Calculated properties

BaSrZnAl [R3m]
functional: r²SCAN
formation energy: -0.21 eV per atom

SrCa3Sn2O8 [Amm2]
functional: r²SCAN
formation energy: -2.62 eV per atom